Calculated properties

DFT-r2SCAN run on β-trisilicon tetranitride [P63/m, hexagonal], Hf-Si pair (Hf_Si–Si_N), defect charge +3, Cs point symmetry (remark: further local modes may be missing) finished: defect bond length d_Si-N (shortest) = 1.661 angstrom, net integrated spin magnetization = 0 Bohr magnetons